First-principles data

| crystal | symmetry | system | functional | remark | result |
|---|---|---|---|---|---|
| parallel bilayer of GaSe-type AlS on GaS sliding from AbbA BccB to AbbA CaaC stacking | - | sites lettered from the bottom, anions in capitals, strained to a common lattice | rev-vdW-DF2 | not checked against measurements | lattice constant 3.583 Å; change in the electrostatic potential step (vacuum above minus below) 6.0 mV; switchable 2D polarization (half the magnitude of the change in the vertical dipole per area) 0.027 pC/m; peak interlayer shear stress (out of AbbA CaaC stacking) 288 MPa |
| rutile SnO2 | No. 136 | defect pair of a Zn dopant on a Sn site and a Ta dopant on a Sn site, in its lowest form at each charge | HSEsol | the supercell may bias an open shell's anisotropy; not checked against measurements | slope of the formation energy with tensile biaxial strain in the (001) plane (charge 0) -32 meV/%; slope of the formation energy with tensile strain under uniaxial stress along [100] (charge 0) -6 meV/% |
| rhombohedral LaAlO3 | No. 167 | defect pair of a Hf dopant on an Al site and a Ca dopant on a La site, in its lowest form at each charge | hybrid DFT (HSE06) | rough, as the host's stress is far from linear; the supercell may bias an open shell's anisotropy; not checked against measurements | slope of the formation energy with tensile biaxial strain in the (001) plane (charge +1, Fermi level at the valence band top) -308 meV/%; slope of the formation energy with tensile strain under uniaxial stress along [100] (charge +1, Fermi level at the valence band top, minimum over orientations) -100 meV/%; slope of the formation energy with tensile strain under uniaxial stress along [100] (charge +1, Fermi level at the valence band top, maximum over orientations) -45 meV/% |
| F/4H-SiC(11-20) at 29.8 F per nm², starting from the bare surface | - | 1.07 nm² cell | r2SCAN+rVV10 | a rebuilt layer, which a real surface needn't reach; from a provisional projection | mean ICOHP of the intact back bonds to C before the modification (lifted surface Si bonded to 3 F of the added atoms) -9.51 eV; mean ICOHP of the intact back bonds to C after the modification (lifted surface Si bonded to 3 F of the added atoms) -7.25 eV |
| amorphous Al2O3 with 7.2 OH per nm² | - | C atom (bonded to 3 H and C; 2.3 Å above the adsorbate-free surface's top heavy atom) of intact adsorbed Hf(NEtMe)4, coverage 0.45 per nm² | PBEsol ΔSCF on r2SCAN+rVV10 geometries | not checked against measurements; one small patch, and a learned potential made the glass; the surface is metastable, as it has a lower form; at best metastable, as a reacted form is lower | core-level C 1s binding-energy shift (relative to C bonded to 3 H and C in gaseous Hf(NEtMe)4) -0.47 eV |
| Pt(MeCp)Me3 adsorbed on hydroxylated β-Ga2O3(010), with 5.8 terminal OH and 5.8 bridging OH per nm² | - | coverage 0.73 per nm², intact | HSE06-D3//r2SCAN+rVV10 | not checked against measurements | adsorption energy (negative if bound) -0.96 eV |
| gas-phase dissociative electron attachment e⁻ + Sc(NH2)(NEtMe)2 → Sc(NEtMe)2⁻ + NH2 | - | - | B2GP-PLYP-D3(BJ)//ωB97X-D3(BJ) | not checked against measurements | thermochemical threshold energy at 0 K 3.79 eV |
| gas-phase reaction In(acac)3 + HF → InF(acac)2 + Hacac | - | acac: acetylacetonato | ωB97M-V//PBE0-D3(BJ) | not checked against measurements | Gibbs energy of reaction at 298 K and 1 bar 21 kJ/mol; Gibbs energy of reaction at 500 K and 1 bar 7 kJ/mol; Gibbs energy of reaction at 700 K and 1 bar -5 kJ/mol |
| amorphous 4:1:1 indium-gallium-zinc oxide | - | Ga atom (bonded to 5 O; 3.62 Å from the defect) at an O vacancy holding one H (charge +1; as H on metal; the missing O was bonded to 3 In; nearest metals In at 2.1 Å, In at 2.3 Å, In at 2.5 Å, In at 3.1 Å and In at 3.2 Å) | HSE06 on r2SCAN geometries | such values missed their lab check; a learned potential made the glass | quadrupole coupling C_Q of ⁷¹Ga -15.5 MHz |
| reaction [Pt(OH)4(H2O)2] + C2H3N3 ⇌ [Pt(C2H3N3)(OH)4(H2O)] + H2O in aqueous solution | - | ligand, in any protonation state: 1,2,4-triazole | r2SCAN-D4/SMD//B3LYP-D4 with 12 explicit outer waters | not checked against measurements, and ωB97M-V/SMD's mean absolute error on binding constants is 2.5 log units | log10 of the equilibrium constant at 25 °C 8.2 |
| zirconium carbide (ZrC) | No. 225 | Nb diffusion via vacancies, on Zr's site, paired with a vacancy of Zr | RPBE on r2SCAN geometries | the same calculation in r2SCAN missed its lab check; a lower path may be missing; may be too low, as another hop didn't converge | activation energy of diffusion at a fixed vacancy concentration 4.70 eV |
| alpha-quartz SiO2 | P3221 | C on O's site next to interstitial Cu, net spin 1 μB at charge -2 and 0 μB at charge -3, in a metastable form at charge -3 | DD-r2SCAN | one charge is never the lowest (negative U); an unsure charge correction | mass-weighted displacement ΔQ between the charge states (-2/-3) 6.05 amu^½ Å; largest displacement of an atom between the charge states (-2/-3) 0.54 Å |
| Si_3≡C• defect near the interface of SiO2 on the polar faces of 4H-SiC | - | 0.8 Å into the 4H-SiC from interface 2, the C face, (000-1), of 4H-SiC against SiO2, total charge 0, reaction: C• + NH3 → C-NH2 + H | RPBE + transition-state theory with a kT/h prefactor | one path at one site in one model; not checked against measurements | log10 of the zero-point-corrected forward rate per second (at 125 °C) -5.9; log10 of the zero-point-corrected forward rate per second (at 400 °C) 2.0; log10 of the zero-point-corrected reverse rate per second (at 125 °C) 3.6; log10 of the zero-point-corrected reverse rate per second (at 400 °C) 7.7 |
| diffusion of the Ti self-interstitial along the Σ13 (510)[001] symmetric tilt grain boundary in rock-salt TiN | - | - | DFT (PBEsol) | not checked against measurements; may depend on the cell's width | migration barrier (along [1-50]) 5.94 eV; migration barrier in the easiest direction minus the bulk's 0.63 eV; migration barrier in the easiest direction minus the bulk's, plus the segregation energy -8.34 eV |
| Bi on Mo's site in amorphous Mo2C | - | mean over sites | DFT (r2SCAN) | not checked against measurements; a learned potential made the glass; some hops differ from the host atom's; sites were chosen for an easy hop of the host's atom | binding energy to a neighbouring Mo vacancy (positive if they attract) 1.00 eV |
| OH-terminated anatase TiO2(001) (4.7 terminal OH nm⁻²) | - | I atom (in H2ISi; bonded to Si; accepting 2 H bonds from O) of reacted SiH2I2 (split into H2ISi (on O) and I (on Ti)), coverage 0.78 per nm² | r2SCAN ΔSCF on r2SCAN+rVV10 geometries | its lab check passed, but had no case like this; the real surface's full reconstruction is left out; other products may be lower | core-level I 3d5/2 binding energy (from the vacuum level of the adsorbate-free surface, calibrated to one measured line) 625.39 eV |
| reaction Mo(CH2CHCH2)Cp(CO)2* + O* → Mo(CH2CHCH2)Cp(CO)* + CO2* on Mo(110) precovered with 4.6 O per nm² | - | 1.75 nm² cell | harmonic transition-state theory on RPBE//rev-vdW-DF2 | the barrier may be too high, as the path starts above the reactants' lowest state; may be too fast, as any rise to the separated fragments isn't counted | log10 of the forward rate constant in s⁻¹ (200 °C, per site at unit coverages) -14.7; log10 of the forward rate constant in s⁻¹ (300 °C, per site at unit coverages) -9.8; log10 of the forward rate constant in s⁻¹ (400 °C, per site at unit coverages) -6.4 |
| Ag | Fm-3m | interstitial B at the coherent twin boundary on (111) | r2SCAN (VASP) | not checked against measurements | segregation energy (on the lowest site in the fault, negative if bound) -0.061 eV |
| the gas-phase protolysis SiBr4 + H2O2 → SiBr3OOH + HBr | - | - | CCSD(T)//ωB97X-D3(BJ) | the same calculation in ωB97M-V missed its lab check on activation energies; its basis overbinds saddles with such heavy atoms, so the barrier is probably too low | activation enthalpy at 298 K (from separated reactants, singlet path) 93.8 kJ/mol |
| tungsten silicide (W5Si3) | No. 140 | W5Si3-type structure, in shear on (110) along [1-11], other stresses relaxed | RPBE | - | true shear stress (at 1.4% shear strain) 1.79 GPa; true shear stress (at 3.5% shear strain) 4.44 GPa; true shear stress (at 7% shear strain) 8.58 GPa; true shear stress (at 10.5% shear strain) 12.0 GPa; true shear stress (at 14% shear strain) 14.4 GPa; true shear stress (at 17.5% shear strain) 15.7 GPa |
| Cu2Al3 intermetallic | No. 164 | free-standing [10-10] nanowire (d = 0.74 nm), 21 atoms per repeat, as Al13Cu8 | RPBE on rescaled r2SCAN geometries | partly reconstructed from the ideal cut | density of states at the Fermi level 0.463 states/(eV atom) |
| extra Co atom in organosilicate glass (SiCOH) with CH2 as a quarter of its bridges | - | charge +2, Fermi level at mid-gap, mean over cells' lowest sites | HSE06 on r2SCAN geometries | not checked against measurements; the glass is a bond-switching model | solution energy (against a free Co atom) 0.42 eV |
| atomic H adsorbed on Rh(211) precovered with 5.6 C per nm² | - | 1.07 nm² cell | RPBE//rev-vdW-DF2 | the same calculation in rev-vdW-DF2 missed its lab check on clean surfaces; the layer rearranges into a lower form than its reference | formation energy (against H2(g)) -0.39 eV; change in adsorption energy from the clean surface (positive if weaker) 0.04 eV |
| reaction Ni(CH2CHCH2)(Cp)* → Ni(CH2CCH2)(Cp)* + H* on Si-terminated NiSi2(111) precovered with 2.6 N(CH3)2 per nm² | - | 1.15 nm² cell | r2SCAN+rVV10//rev-vdW-DF2 | the same calculation in rev-vdW-DF2 missed its lab check on clean surfaces' barriers; the clean surface's value is doubtful; it binds differently on the clean surface | energy of the transition state less that on the clean surface, both relative to the gas 1.28 eV |
| (01-12) facet of InF3 | - | reaction In* + 3 F* + 3 Hdmae(g) → In vacancy + In(dmae)3(g) + 3 HF(g) (dmae = 2-dimethylaminoethoxide) at a top In atom (originally bonded to 6 F), 1.17 nm² cell | HSE06-D3(BJ)//r2SCAN+rVV10 | r2SCAN+rVV10 missed its lab check on which materials etch | overall reaction energy per atom removed 4.07 eV |
| the gas-phase dissociation TeH(OtBu) → Te(OtBu) + H | - | - | PBE0-D3(BJ)//ωB97X-D3(BJ) | not checked against measurements | bond dissociation energy at 0 K 2.53 eV |
| gaseous In(C5Me5)Me2 | - | name: dimethyl(pentamethylcyclopentadienyl)indium | binary-encounter-Bethe (BEB) theory on Hartree-Fock orbitals with an ωB97M-V threshold | this method missed its lab check | peak total electron-impact ionization cross section 34.8 Å² |
| Ge(100)-p(2×2) + 6.3 S/nm², adsorbed on the bare buckled-dimer surface | - | 1.28 nm² cell | r2SCAN+rVV10 | a rebuilt layer, which a real surface needn't reach | mean Bader charge before the modification (surface Ge bonded to 2 S of the added atoms) 0.07 e; mean Bader charge after the modification (surface Ge bonded to 2 S of the added atoms) 0.73 e; mean length of the intact back bonds to Ge before the modification (surface Ge bonded to 2 S of the added atoms) 2.475 Å; mean length of the intact back bonds to Ge after the modification (surface Ge bonded to 2 S of the added atoms) 2.475 Å |
| adsorbed CH2CHCH2 on the (100) surface of iridium | - | 1.19 nm² cell | rev-vdW-DF2 | - | work function (0.8 per nm²) 5.26 eV; mean Bader charge per adsorbate (0.8 per nm²) -0.13 e; work function (1.7 per nm²) 4.87 eV; mean Bader charge per adsorbate (1.7 per nm²) -0.18 e; work function (2.5 per nm²) 4.58 eV; mean Bader charge per adsorbate (2.5 per nm²) -0.21 e |
| amorphous In-Zn mixed oxide with a molar In-to-Zn ratio of 1:1 | - | In atom (bonded to 4 O at 2.06 to 2.11 Å), defect-free, quenched sample 6 | r2SCAN with semicore states | such values missed their lab check, which had only other elements; a learned potential made the glass | quadrupole coupling C_Q of ¹¹⁵In 393 MHz |
| amorphous In-Ga-Zn oxide (In:Ga:Zn = 2:3:1) | - | In atom (bonded to 5 O; 3.17 Å from the defect) at interstitial H (charge +1; as a hydroxyl; nearest metals Ga at 2.5 Å, In at 2.7 Å, In at 2.9 Å, Zn at 3.1 Å and Ga at 3.1 Å) | DFT (r2SCAN) | not checked against measurements; a learned potential made the glass; without the cell's charged background, about 0.2 eV higher per unit of positive charge; with the core hole its sign may differ | initial-state In 1s binding-energy shift (relative to its element's mean in the defect-free film) -0.12 eV; initial-state In 1s binding-energy shift (relative to the same atom without the defect) 0.08 eV |
| bare W(110) | - | C atom (in CF; bonded to F, and to 4 W of the surface) of reacted CF2 (split into CF (on W) and F (on W)), coverage 0.88 per nm² | RPBE ΔSCF on r2SCAN+rVV10 geometries | not checked against measurements; other products may be lower | core-level C 1s binding-energy shift (relative to C bonded to 2 F in gaseous CF2, after adding the adsorbate-free surface's work function) -8.60 eV |